DFT results

DFT (PBEsol) run on strontium (Sr), film, in (311) orientation,, about 8 Å thick, with Pb for the outermost Sr finished: mean nearest-neighbour (NN) spacing = 3.460 angstrom, thickness t measured between outermost atomic centres = 5.413 angstrom, nearest-neighbor distance between a substituted site and the rest of the film = 3.191 angstrom
DFT (PBE) run on (11-20) ordered Ga0.5In0.5As0.5Sb0.5 surface (space group #160), 6.6 Å film finished: mean nearest-neighbour (NN) spacing = 2.612 angstrom, extent of the slab's atomic coordinates along the surface normal = 5.250 angstrom, min. internuclear distance = 2.509 angstrom
DFT (PBE) run on silver (Ag), film, in (0001) orientation,, about 7 Å thick, with Au for the outermost Ag finished: mean nearest-neighbour (NN) spacing = 2.927 angstrom, thickness t measured between outermost atomic centres = 4.776 angstrom, nearest-neighbor distance between a substituted site and the rest of the film = 2.927 angstrom
DFT (PBEsol) run on (100) VCo3 surface (space group #139), 6.9 Å film (remark: doubtful) finished: mean nearest-neighbour (NN) spacing = 2.396 angstrom, extent of the slab's atomic coordinates along the surface normal = 5.208 angstrom, min. internuclear distance = 2.353 angstrom
DFT (PBE) run on lanthanum dodecaboride (LaB12) (space group #225), (001) surface plane, 11.4 Å film finished: mean nearest-neighbour (NN) spacing = 1.791 angstrom, extent of the slab's atomic coordinates along the surface normal = 9.711 angstrom, min. internuclear distance = 1.640 angstrom
DFT (PBEsol) run on (110) cubic scandium nitride surface, 14.2 Å film finished: mean nearest-neighbour (NN) spacing = 2.158 angstrom, extent of the slab's atomic coordinates along the surface normal = 12.43 angstrom, min. internuclear distance = 2.094 angstrom
r2SCAN meta-GGA run on (100) CaPd2As2 surface (space group #139), 8.6 Å film finished: mean nearest-neighbour (NN) spacing = 2.579 angstrom, extent of the slab's atomic coordinates along the surface normal = 6.939 angstrom, min. internuclear distance = 2.436 angstrom
DFT (PBEsol) run on gallium niobate (GaNbO4) (space group #65), (010) surface plane, 10.0 Å film finished: mean nearest-neighbour (NN) spacing = 1.949 angstrom, extent of the slab's atomic coordinates along the surface normal = 9.164 angstrom, min. internuclear distance = 1.907 angstrom
r²SCAN+D3(BJ) run on In4Ga2TeSe5 (space group #8), 2D sheet, 2 layers finished: mean nearest-neighbour (NN) spacing = 2.583 angstrom, thickness t measured between outermost atomic centres = 13.86 angstrom, average layer-to-layer distance = 8.429 angstrom
PBE+D3(BJ) run on 4H-gallium selenide, 2D sheet, 1 layer finished: mean nearest-neighbour (NN) spacing = 2.469 angstrom, thickness t measured between outermost atomic centres = 4.834 angstrom, a-axis lattice constant = 3.777 angstrom
r2SCAN meta-GGA run on Pb2SSe (space group P4/nmm), (100) surface, 4.2 Å film finished: mean nearest-neighbour (NN) spacing = 2.772 angstrom, extent of the slab's atomic coordinates along the surface normal = 2.190 angstrom, min. internuclear distance = 2.724 angstrom
PBE+D3(BJ) run on SnPt2SSe5 (space group Cm), sheet, 1 layer finished: mean nearest-neighbour (NN) spacing = 2.502 angstrom, thickness t measured between outermost atomic centres = 3.120 angstrom, a-axis lattice constant = 3.719 angstrom, b-axis lattice constant = 19.20 angstrom